* adlayer of MeCp on Hf/N-terminated HfN(100), simulation cell of 1.54 nm² in the surface plane: rev-vdW-DF2 (remark: the program warned about an electronic state) work function at an adsorbate density of 3.9 nm⁻² 3.87 eV, Bader net charge per adsorbed species (mean) at 3.9/nm² -0.62 e, work function at an adsorbate density of 4.5 nm⁻² 3.98 eV, Bader net charge per adsorbed species (mean) at 4.5/nm² -0.59 e